Simulation summary

a-SiO2 (4.1 OH/nm²), reaction O-H* + HfCp2Cl2 → O-Hf(C5H5)2Cl* + HCl (HfCp2Cl2 = dichlorobis(cyclopentadienyl)hafnium), 1.45 nm² cell, gas at 10 Pa / transition-state theory on optB88-vdW//r2SCAN+rVV10 (remark: r2SCAN+rVV10 missed its lab check on sticking probabilities; a lower path may exist; one patch of a glass that a learned potential made; the slab has a lower form) / log10 of the reverse rate constant in s⁻¹ at 250 °C 10.0 / log10 of the reactive sticking probability at 250 °C -2.2
clean Ru(0001) surface, reaction Ru(tmm)(CO)3 → C7H5O3Ru* + H* (by C-H scission; Ru(tmm)(CO)3 = tricarbonyl(trimethylenemethane)ruthenium) at a full inhibitor layer of acetylacetone (enol) (bound by Hacac → C5H7O2* + ½ H2; 2.5 per nm²), less one molecule per cell,, 1.57 nm² cell / r2SCAN+rVV10 / Bader charge on the reacting Ru atom in the transition state 0.12 e / Bader charge on the reacting C atom in the transition state -0.37 e / Bader charge on the reacting H atom in the transition state -0.03 e
amorphous InGaZnO4 of low density (5.24 g/cm³), Zn atom (bonded to 3 O at 1.85 to 1.91 Å), defect-free, quenched sample 3 / LAK on r2SCAN geometries (remark: such values missed their lab check; a learned potential made the glass) / ⁶⁷Zn C_Q 54.7 MHz
a free-standing (111) film of 3 cation layers cut from polar orthorhombic (Pca21) HfO2, polar axis c, with 4 H2O taken up on each face and 1 × (H⁺ taken off on the positive face and H⁺ added on the negative face) per 45 Å² cell / r2SCAN on r2SCAN+rVV10 geometries (remark: not checked against measurements) / E_surf (mean of both faces, relative to the crystal and free H2O at 0 K) -0.3 J/m^2 / E_form from bulk monoclinic P21/c and free molecular H2O at 0 K -97.2 meV per cation / parent bulk phase energy with the monoclinic (P21/c) bulk set to zero 61.7 meV per cation / ΔE_ads per cell for H2O on the clean film (negative for exothermic adsorption) -9.910 eV
clean Mo(110) surface, inhibitor layer of hexafluoroacetylacetone (enol) (bound by Hhfac → C5HO2F6* + ½ H2), 1.54 nm² cell / r2SCAN+rVV10 (remark: this method missed its lab check on layers' densities and losses) / stepwise reaction energy per added molecule for a coverage increase from 0 to 0.7 molecules/nm² -4.28 eV / stepwise reaction energy per added molecule for a coverage increase from 0.7 to 1.3 molecules/nm² -4.32 eV / stepwise reaction energy per added molecule for a coverage increase from 1.3 to 2 molecules/nm² -3.97 eV / stepwise reaction energy per added molecule for a coverage increase from 2 to 2.6 molecules/nm² -2.75 eV / stepwise reaction energy per added molecule for a coverage increase from 2.6 to 3.3 molecules/nm² 1.22 eV
a-SiO2/a-InGaZnO4 stack (model 2), Ga atom (bonded to 3 O at 1.80 to 1.83 Å and 1 F at 1.86 Å; bonded to the added F; 3.6 Å into the amorphous InGaZnO4 from the interface) at an O vacancy with added 2 F (charge 0; 2.9 Å into the amorphous InGaZnO4 from the interface) in a stack / HSE06 ΔSCF (remark: atoms' shifts narrowly missed their lab check; one small model of the interface; includes a wider rearrangement of the stack) / Ga 2p core-level shift (CLS) referenced to the same atom in the defect-free cell 0.48 eV
diamond cubic Si (space group Fd-3m), Al on Si's site next to interstitial F, charge 0, atom: F with 1 Si at 1.69 Å and 1 Al at 1.79 Å, part of the defect / HSE06 ΔSCF on r2SCAN geometries (remark: such values missed their lab check, which had only other elements; one k-point can split like atoms by about 0.3 eV) / F 1s core-level shift with respect to the fluorine interstitial in the +1 charge state -0.69 eV